Simulation summary

Crystal; Case; Theory; Remark; ΔE_seg (bulk interstitial reference in MoSi2, negative = segregation favored) [eV]
interstitial B at the coincidence interface of tetragonal MoSi2(110) with Ti-terminated TiN(111); most stable interstitial site, one solute atom per 0.71 nm², matched at 4:9 surface cells, rotated by 0.1°, TiN strained by 0.9% and 0.6%; r2SCAN; "not checked against measurements; an idealized interface, with no sites tried inside the TiN"; -1.53